DFT results

- YPb₂ in Cmcm, No. 63, r2SCAN cell and atomic positions, with b > a > c: PBEsol + Boltzmann transport with a constant relaxation time (remark: the same calculation in r2SCAN missed its lab check on Hall coefficients for a constant mean free path; a component's sign depends on the scattering that is assumed) weak-field ordinary Hall coefficient at 295 K with the magnetic field along the a axis -0.853 ×10⁻¹⁰ m³/C, ordinary Hall coefficient for B ∥ b and ωcτ ≪ 1 at 295 K (RH < 0 for electrons) -1.93 ×10⁻¹⁰ m³/C, normal Hall coefficient at 295 K in a weak magnetic field parallel to c (negative for n-type conduction) -2.71 ×10⁻¹⁰ m³/C, ordinary RH at 295 K (low-field limit, directional average, negative if electron-like) -1.83 ×10⁻¹⁰ m³/C
- Al(CH₃)* on Al/Ni-terminated NiAl(110) precovered with 6.4 CH/nm², simulation cell of 0.94 nm² in the surface plane: r²SCAN+rVV10//rev-vdW-DF2 (remark: the same calculation in rev-vdW-DF2 missed its lab check on clean surfaces; the layer has a lower arrangement that the search missed) reaction energy of formation from solid aluminum, gaseous CH₄ and gaseous H₂ -0.58 eV, ΔE_ads relative to the clean surface (positive = weaker adsorption) -0.19 eV